Computed values

## amorphous Al2O3 with 7.2 OH per nm², MoO2Cl2 adsorbed on a full inhibitor layer of pinacolborane (bound by HBpin + H* → BC6H12O2* + H2; 2.7 per nm²), 1.11 nm² cell
r²SCAN+rVV10 results
remark: one patch of a glass that a learned potential made; the slab has a lower form
shortest distance from the molecule's O to an inhibitor's H: 2.31 Å
height of the precursor's Mo above the undisturbed layer's top heavy atom: -1.1 Å
net Bader charge of the adsorbed molecule: -0.01 e

## bare Ru(0001), tricarbonyl(trimethylenemethane)ruthenium adsorbed on a full inhibitor layer of phenylphosphonic acid (bound by PhPO3H2 → PC6H6O3* + ½ H2; 1.9 per nm²), 1.57 nm² cell
r²SCAN+rVV10 results
shortest distance from the molecule's O to an inhibitor's H: 2.49 Å
net Bader charge of the adsorbed molecule: -0.02 e